Simulation summary

When niobium vanadium telluride (NbV2Te6) (C2/m, no. 12) is calculated with r2SCAN+rVV10, the density of states at the Fermi level with spin-orbit coupling is 0.45 per eV per atom.